[DFT-r2SCAN] ScIn6GaN8 [Pm], neutral native N interstitial (N_i), 32-atom cell, from the pure elements: E_f = 1.83 eV